Computed values

Within r²SCAN+D4, the (11$\bar{2}$0) hexagonal Ba$_2$Li$_2$PSb surface (P$\bar{6}$m2) (4.7 Å thick) is found to have an ionization energy of 2.75 eV.

Within PBEsol, the (101) tetragonal Zn$_5$Sc$_4$Ca surface (P4/mmm) (9.9 Å thick) is found to have a density of states within about 0.2 eV of the Fermi energy of 1.067 states/eV per atom.

Within r2SCAN, tetragonal Al$_2$HfSc$_9$ (P4/mmm) is found to have a lattice constant a of 4.457 angstrom and a lattice parameter c of 13.61 angstrom.

GeSi7 (Pmn21) was studied in r2SCAN, where its computed largest energy gap near the Fermi level equals 0.708 eV and its computed energy gap between occupied and unoccupied states equals 0.708 eV.

S substituting for As in BaMgAsH (P3m1) (1 in 9) was studied in HSE06, where its computed largest energy gap near the Fermi level equals 2.372 eV and its computed energy gap between occupied and unoccupied states equals 0.000 eV.

tetragonal AgMg$_3$Sr$_4$ (P4/mmm) was studied in HSE06 (remark: doubtful: it includes the strain energy of another functional's geometry), where its enthalpy of formation equals -0.08 eV per atom.

rhombohedral IrF$_3$ (R$\bar{3}$c) was studied in HSE06, where its lattice constant a equals 5.016 angstrom, its lattice parameter c equals 13.70 angstrom, its calculated density equals 8.316 g/cc, its mean NN distance equals 2.004 angstrom and its shortest interatomic distance equals 2.004 angstrom. Measurements on it find a = 4.94, c = 13.819 Å (VF3 type).

Within PBEsol, the (101) tetragonal NiHf$_4$Si surface (P4/mcc) (8.0 Å thick) is found to have an E$_{vac}$ − E$_F$ of 3.70 eV.

Within r2SCAN, a Cd substitutional on Zn (site 6 of 6) in trigonal ZnO (P3m1) (site fraction 1/18) is found to have a ΔE$_{sub}$ of 1.13 eV.

Within HSE06, Pd substituting for Al in chalcopyrite CuAlSe2 (I-42d) (1 in 10) is found to have a computed largest energy gap near the Fermi level of 1.252 eV. When undoped CuAlSe2 (I-42d) is measured, the band gap is 2.6 eV.

Within MACE-MPA-0 (machine-learned potential), Cd substituting for Au in Y3Au2Al3 (P31m) (1 in 6) is found to have a ΔE$_{sub}$ of 1.32 eV.

Within MACE-MPA-0 (machine-learned potential), a Bi substitutional on Pb (site 1 of 3) in monoclinic Sn$_4$Pb$_4$Se$_3$Te$_5$ (Cm) (site fraction 1/8) is found to have a ΔE$_{sub}$ of 0.52 eV.

Within r2SCAN, a neutral Ag-site vacancy in tetragonal AgCsO (I4/mmm) (36 atoms/cell) is found to have an average outward displacement of the defect's nearest neighbors of 0.375 angstrom and a largest displacement of a host atom of 0.375 angstrom.

Within rVV10, a Co substitutional on Fe (site 2 of 2) in tetragonal Al$_4$Fe$_8$U (I4/mmm) (x_Co = 6.25%) (remark: doubtful) is found to have a density of states within about 0.4 eV of the Fermi energy of 1.060 states/eV per atom, a DOS spin polarization near E$_F$ of -13.13 % and a largest single-site spin moment (m$_{max}$) of 1.725 μB.

A Co substitutional on Hf (6-fold site) in tetragonal Hf$_3$Ge$_2$ (P4/mbm) (x_Co = 16.7%) was studied in N12-SX, where its density of states within about 0.4 eV of the Fermi energy equals 0.301 states/eV per atom.

An O substitutional on N (next to 2 Ti and 4 Zr) in monoclinic TiZr$_3$N$_4$ (C2/m) (x_O = 12.5%) was studied in PBEsol, where its density of states within about 0.4 eV of the Fermi energy equals 0.363 states/eV per atom.